DFT results

K on Al's site in Al2SbAs in P-4m2 (an ordered alloy) was studied in HSE, where its d_min(K–As), q = +1 equals 3.09 Å, its K displacement from the ideal lattice site, charge state +1 equals 0.98 Å, its d_min(K–As), q = 0 equals 2.90 Å, its K displacement from the ideal lattice site, charge state 0 equals 1.05 Å, its d_min(K–As), q = -1 equals 2.91 Å and its K displacement from the ideal lattice site, charge state -1 equals 1.08 Å.